When a C atom (in C12H15HfO; bonded to 3 H and C; one of 2 alike) of the adsorbed product of the step O-Hf(MeCp)2(OMe)* + H2O + H2O → O-Hf(MeCp)2(OH)* + MeOH + H2O (earlier: Hf(MeCp)2Me(OMe) binds at O-H and loses Me as CH4) on hydroxylated α-cristobalite SiO2(101) (single silanols, 4.9 OH/nm²) (coverage 0.61 per nm²) is calculated with r²SCAN+rVV10 (remark: the product may have lower forms), the C–H bond length is 1.09 Å, the interatomic distance between bonded C atoms is 1.49 Å and the perpendicular height above the outermost heavy atom of the adsorbate-free substrate is 2.7 Å.

We ran r²SCAN+rVV10 on a C atom (bonded to 2 H, C and S) of intact adsorbed EtSH on Si(100)-p(2×2) (clean, buckled dimers) (coverage 0.85 per nm²) (remark: at best metastable, as a reacted form is lower) and found that its C–H bond length is 1.09 Å, its interatomic distance between bonded C atoms is 1.51 Å, its C–S bond length is 1.83 Å and its perpendicular height above the outermost heavy atom of the adsorbate-free substrate is 1.6 Å.

We ran r²SCAN+rVV10 on a C atom (bonded to 2 H, C and S) of intact adsorbed EtSH on a-HfO2 (6.7 OH/nm²) (coverage 0.84 per nm²) (remark: one small patch, and a learned potential made the glass) and found that its C–H bond length is 1.09 Å, its interatomic distance between bonded C atoms is 1.52 Å, its C–S bond length is 1.83 Å and its perpendicular height above the outermost heavy atom of the adsorbate-free substrate is -0.8 Å.

When a C atom (in C5H9N2, which has no bond to the surface; bonded to H and 2 N) of reacted 1,3-dimethylimidazol-2-ylidene (turned into C5H9N2 (with H from the slab, with no bond to the surface)) on Ru(0001) surface with a monolayer of hydrogen adsorbed at fcc hollow sites (coverage 0.99 per nm²) is calculated with r²SCAN+rVV10 (remark: other products may be lower), the C–H bond length is 1.08 Å, the C–N bond length is 1.33 Å and the perpendicular height above the outermost heavy atom of the adsorbate-free substrate is 3.6 Å.

When a C atom (in CH3Al; bonded to 3 H and Al) of reacted AlMe3 (split into CH3Al (on O) and 2 × CH3 (on Al)) on bare (0001) surface of α-Al2O3 (coverage 0.73 per nm²) is calculated with r²SCAN+rVV10 (remark: other products may be lower), the C–H bond length is 1.09 Å, the C–Al bond length is 1.92 Å and the perpendicular height above the outermost heavy atom of the adsorbate-free substrate is 2.8 Å.

When a C atom (bonded to H and 2 C, and to 2 Mo of the surface) of intact adsorbed MgCp2 on Mo(110)-(2×1) with 0.5 ML of O in threefold hollow sites (coverage 0.89 per nm²) is calculated with r²SCAN+rVV10 (remark: partly dissociated, with a bond stretched by over 18%), the C–H bond length is 1.10 Å, the interatomic distance between bonded C atoms is 1.46 Å, the shortest C–Mo bond length to the surface is 2.40 Å, the distance from C to the farthest surface Mo atom bonded to it is 2.53 Å and the perpendicular height above the outermost heavy atom of the adsorbate-free substrate is 1.1 Å.